DFT results

| crystal | space group | case | theory | remark | average outward breathing displacement of the defect's nearest neighbours [angstrom] | maximum atomic displacement in the host lattice [angstrom] |
|---|---|---|---|---|---|---|
| ordered Cd0.5Hg0.5S0.25Te0.75 | #156 | neutral Cd vacancy (V(Cd)) (next to 4 Te), 32-atom cell | r2SCAN | - | -0.256 | 0.281 |
| ScIn2S4 (scandium indium sulfide) | #74 | neutral S vacancy (V(S)) (next to 2 In and 2 Sc), 28-atom cell | r2SCAN | - | -0.276 | 1.042 |
| PdFeCl4 (palladium iron chloride) | #82 | neutral Pd vacancy (V(Pd)), 24-atom cell | r2SCAN | - | 0.175 | 0.211 |
| Ca2 Mn1 O6 Sb1 | #12 | neutral Sb vacancy (V(Sb)), 40-atom cell | r2SCAN | not the ground state | 0.224 | 0.589 |
| V-Mo compound V2Mo7 | #164 | neutral vanadium vacancy (Vac(V)), 36-atom cell | r2SCAN | - | -0.011 | 0.022 |
| Y2Ir5P2 | P4/mmm | neutral P vacancy, 36-atom cell | r2SCAN | - | -0.052 | 0.100 |
| Al7 As5 P2 | #119 | neutral Al vacancy (V(Al)) (site 1 of 4), 70-atom cell | HSE06 | - | -0.076 | 0.089 |
| NbVO5 (niobium vanadium oxide) | #5 | neutral vanadium antisite on the Nb site, 28-atom cell | PBEsol | - | -0.076 | 0.191 |